DFT results

At the DFT-HSE06 level, Ni substituting for Rh in YRhPt (space group C2/m) (1 in 12) shows an average DOS within approximately ±0.4 eV of the Fermi level of 0.599 states/eV per atom. According to rMS-RPBEl, Ga substituting for Au in TiRhPtAu (space group I-4m2) (1 in 8) has an average DOS within approximately ±0.4 eV of the Fermi level of 0.506 states/eV per atom. According to DFT-PBEsol, Cl substituting for S in GeSSc$_{2}$ (space group R$\bar{3}$m) (1 in 7) has an average DOS within approximately ±0.4 eV of the Fermi level of 0.327 states/eV per atom. According to optPBE-vdW, a neutral Ta vacancy in CNbTa (space group P3m1) (27-atom cell) has an average DOS within approximately ±0.4 eV of the Fermi level of 0.489 states/eV per atom. According to DFT-HSE06, a neutral Se vacancy (site 3 of 4) in Mo$_{2}$Se$_{8}$TiW (space group Imm2) (24-atom cell) has an average DOS within approximately ±0.4 eV of the Fermi level of 0.203 states/eV per atom. According to DFT-r2SCAN, Al substituting for Sc in BiO$_{6}$Ru$_{2}$Sc (space group R3) (1 in 4) (remark: doubtful: the average over energy may be far from the value at the Fermi level itself, and can even change the other way) has an average DOS within approximately ±0.4 eV of the Fermi level of 0.630 states/eV per atom. At the DFT-r2SCAN level, Hg substituting for Zn in Au7Zn (space group Fm-3m) (1 in 4) shows an average DOS within approximately ±0.4 eV of the Fermi level of 0.297 states/eV per atom. At the DFT-r2SCAN level, B substituting for N (site 3 of 5) in C$_{3}$Mo$_{4}$N$_{5}$Ti$_{4}$ (space group P3m1) (20% B) shows an average DOS within approximately ±0.4 eV of the Fermi level of 0.563 states/eV per atom.